DFT results

Within r2SCAN, rhombohedral Bi5Ni4Y6Rb3Se2 [R3m] is found to have a net magnetic moment of 0.00 μB/atom.
Within r2SCAN+rVV10, monoclinic Sn7Ga31MoSb16AsTe8 [Cm] is found to have a net magnetic moment of 0.00 μB/atom.
rhombohedral Pd6B [R-3] was studied in r2SCAN, where its net magnetic moment equals 0.00 μB/atom.
Within r2SCAN, hexagonal Ni3SiBi2 [P63/mmc] is found to have a net magnetic moment of 0.00 μB/atom.
Within r2SCAN, tetragonal W3B4 [P-4m2] is found to have a net magnetic moment of 0.00 μB/atom.
Within r2SCAN+rVV10, BaSiO3 [P212121] is found to have a net magnetic moment of 0.00 μB/atom.
Within r2SCAN+U, orthorhombic MgCuO2 [Cmme] is found to have a net magnetic moment of 0.00 μB/atom.
Within r2SCAN+rVV10, Ti12GeW2O32 [C2] is found to have a net magnetic moment of 0.00 μB/atom.
monoclinic Mo7Al8FeO24 [Pm] was studied in r2SCAN+U (remark: the magnetic order is undecided), where its net magnetic moment equals 0.20 μB/atom.
Within r2SCAN, hexagonal Ni2Fe3Mn3Zr4 [P-6m2] is found to have a net magnetic moment of 1.13 μB/atom.
tetragonal AgCu2Ti3 [P4/nmm] was studied in r2SCAN (remark: the magnetic order is undecided), where its net magnetic moment equals 0.00 μB/atom.
Within r2SCAN, monoclinic V12Ag11O36 [C2] (remark: the magnetic order is undecided) is found to have a net magnetic moment of 0.02 μB/atom.
CuS [Pbca] was studied in r2SCAN+rVV10, where its net magnetic moment equals 0.00 μB/atom.
orthorhombic GaW2GeSi2 [Aem2] was studied in r2SCAN, where its net magnetic moment equals 0.00 μB/atom.
Within r2SCAN, cubic Mg14ScY [F-43m] (remark: the magnetic order is undecided) is found to have a net magnetic moment of 0.00 μB/atom.
tetragonal Ti2Gd2O5S2 [I4/mmm] was studied in r2SCAN, where its net magnetic moment equals 0.00 μB/atom.